First-principles data

Tb5Al4C6H2 [#166] by r2SCAN meta-GGA → mean surface energy of the equilibrium shape 0.88 J/m², share of the equilibrium shape on its main form of face 51 %, flatness of the equilibrium shape 2.45, elongation of the equilibrium shape 1, formation energy of a 5 nm particle -0.395 eV per atom
1T-Li2NiO2 by r2SCAN meta-GGA → mean surface energy of the equilibrium shape 0.74 J/m², share of the equilibrium shape on its main form of face 57 %, flatness of the equilibrium shape 1.89, elongation of the equilibrium shape 1, sphericity of the equilibrium shape 0.80, formation energy of a 5 nm particle -1.595 eV per atom
double perovskite Ba2MgWO6 [Fm-3m] by r2SCAN meta-GGA → mean surface energy of the equilibrium shape 1.20 J/m², flatness of the equilibrium shape 1, elongation of the equilibrium shape 1, sphericity of the equilibrium shape 0.96, formation energy of a 5 nm particle -2.885 eV per atom
LiRhF4 [#14] by r2SCAN meta-GGA → mean surface energy of the equilibrium shape 0.76 J/m², flatness of the equilibrium shape 1.23, elongation of the equilibrium shape 1.15, formation energy of a 5 nm particle -2.198 eV per atom
AcOBr [#129], face: (0 0 1) by r2SCAN meta-GGA → mean surface energy of the equilibrium shape 0.31 J/m², share of the equilibrium shape on its main form of face 71 %, flatness of the equilibrium shape 4.98, elongation of the equilibrium shape 1, sphericity of the equilibrium shape 0.62, formation energy of a 5 nm particle -3.222 eV per atom
zircon-type DyAsO4 by r2SCAN meta-GGA → mean surface energy of the equilibrium shape 0.89 J/m², share of the equilibrium shape on its main form of face 63 %, flatness of the equilibrium shape 1, elongation of the equilibrium shape 1.72, sphericity of the equilibrium shape 0.84, formation energy of a 5 nm particle -2.541 eV per atom
rock-salt HfN by r2SCAN meta-GGA → mean surface energy of the equilibrium shape 1.76 J/m², share of the equilibrium shape on its main form of face 69 %, flatness of the equilibrium shape 1, elongation of the equilibrium shape 1, formation energy of a 5 nm particle -1.702 eV per atom
LaTi3SnSb3 [Fmmm] by r2SCAN meta-GGA → mean surface energy of the equilibrium shape 0.72 J/m², share of the equilibrium shape on its main form of face 54 %, flatness of the equilibrium shape 2.51, elongation of the equilibrium shape 1.03, sphericity of the equilibrium shape 0.79, formation energy of a 5 nm particle -0.597 eV per atom
Mo2SbS2 [#11] by DFT (PBEsol) → mean surface energy of the equilibrium shape 0.78 J/m², share of the equilibrium shape on its main form of face 48 %, flatness of the equilibrium shape 1.85, elongation of the equilibrium shape 1.2, sphericity of the equilibrium shape 0.81, formation energy of a 5 nm particle -0.483 eV per atom
Hf4Hg4C3 [R-3m] by r2SCAN meta-GGA → mean surface energy of the equilibrium shape 0.87 J/m², share of the equilibrium shape on its main form of face 53 %, flatness of the equilibrium shape 2.55, elongation of the equilibrium shape 1, formation energy of a 5 nm particle -0.507 eV per atom
TmGaO3 [#185] by r2SCAN meta-GGA → mean surface energy of the equilibrium shape 1.29 J/m², flatness of the equilibrium shape 1
Zr2CoNi [#225] by r2SCAN meta-GGA → mean surface energy of the equilibrium shape 1.78 J/m², flatness of the equilibrium shape 1, elongation of the equilibrium shape 1, sphericity of the equilibrium shape 0.94, formation energy of a 5 nm particle -0.067 eV per atom
CaNd8S9F8 [#139] by r2SCAN meta-GGA → mean surface energy of the equilibrium shape 0.61 J/m², share of the equilibrium shape on its main form of face 47 %, flatness of the equilibrium shape 2.15, elongation of the equilibrium shape 1, sphericity of the equilibrium shape 0.82, formation energy of a 5 nm particle -3.168 eV per atom
BaTiN2 [#129] by DFT (PBEsol) → mean surface energy of the equilibrium shape 0.74 J/m², share of the equilibrium shape on its main form of face 57 %, flatness of the equilibrium shape 2.58, elongation of the equilibrium shape 1, sphericity of the equilibrium shape 0.77, formation energy of a 5 nm particle -1.301 eV per atom
CaZnOS [#186] by r2SCAN meta-GGA → mean surface energy of the equilibrium shape 0.82 J/m², share of the equilibrium shape on its main form of face 54 %, flatness of the equilibrium shape 1, elongation of the equilibrium shape 2.56, formation energy of a 5 nm particle -1.967 eV per atom
VCr [#221], face: (1 0 0) by r2SCAN meta-GGA → mean surface energy of the equilibrium shape 2.65 J/m², flatness of the equilibrium shape 1, elongation of the equilibrium shape 1, sphericity of the equilibrium shape 0.98, formation energy of a 5 nm particle 0.289 eV per atom, share of the equilibrium shape on {100} 14 %
Ba3Cu2As2F2 [#166] by r2SCAN meta-GGA → mean surface energy of the equilibrium shape 0.50 J/m², share of the equilibrium shape on its main form of face 40 %, flatness of the equilibrium shape 1.74, elongation of the equilibrium shape 1, sphericity of the equilibrium shape 0.86, formation energy of a 5 nm particle -1.879 eV per atom
NaCaSb3O9 [R-3] by r2SCAN meta-GGA → mean surface energy of the equilibrium shape 0.66 J/m², share of the equilibrium shape on its main form of face 53 %, flatness of the equilibrium shape 3.65, elongation of the equilibrium shape 1, sphericity of the equilibrium shape 0.72, formation energy of a 5 nm particle -1.877 eV per atom
U2N2ICl [P4mm], face: (0 0 1) by r2SCAN+rVV10 → mean surface energy of the equilibrium shape 0.64 J/m², share of the equilibrium shape on its main form of face 46 %, flatness of the equilibrium shape 3.18, elongation of the equilibrium shape 1, formation energy of a 5 nm particle -1.704 eV per atom, share of the equilibrium shape on {001} 46 %
TmCu2ScS4 [#10] by r2SCAN meta-GGA → mean surface energy of the equilibrium shape 0.47 J/m², share of the equilibrium shape on its main form of face 42 %, flatness of the equilibrium shape 1.23, elongation of the equilibrium shape 1.04, sphericity of the equilibrium shape 0.86, formation energy of a 5 nm particle -1.454 eV per atom
K2Si4O9 [#147] by r2SCAN meta-GGA → mean surface energy of the equilibrium shape 0.53 J/m², share of the equilibrium shape on its main form of face 65 %, flatness of the equilibrium shape 3.83, elongation of the equilibrium shape 1, sphericity of the equilibrium shape 0.66, formation energy of a 5 nm particle -2.746 eV per atom
ThSF2 [#63] by r2SCAN meta-GGA → mean surface energy of the equilibrium shape 0.31 J/m², share of the equilibrium shape on its main form of face 68 %, flatness of the equilibrium shape 5.39, elongation of the equilibrium shape 1.05, sphericity of the equilibrium shape 0.60, formation energy of a 5 nm particle -3.572 eV per atom
Ba2ZrS4 [#139] by r2SCAN meta-GGA → mean surface energy of the equilibrium shape 0.47 J/m², share of the equilibrium shape on its main form of face 37 %, flatness of the equilibrium shape 1.13, elongation of the equilibrium shape 1, sphericity of the equilibrium shape 0.87, formation energy of a 5 nm particle -2.117 eV per atom